Calculated properties

Formula; Theory; Remark; Result
HoNiSb(110)/TbNiSb(110) stack; r2SCAN+rVV10 with HSE06 band edges; 4f levels left out; "valence band offset ΔEv (positive if lower in TbNiSb) 0.05 eV; conduction band offset ΔEc (positive if lower in TbNiSb) 0.01 eV"
La2Hf2O7(110) grown on Cs2ZrCl6(110); r2SCAN+rVV10; -; "W_sep 0.52 J m⁻²; shortest interfacial contact distance 3.04 Å; interfacial dipole energy -0.29 eV"
TiN on O-terminated diamond(111); r2SCAN; -; interface energy E_int -3.92 J m⁻²
Ba3Sr electrode on a-ZrO2; r2SCAN with HSE06 band edges; "a learned potential made the glass; doubtful"; p-type SBH 4.341 eV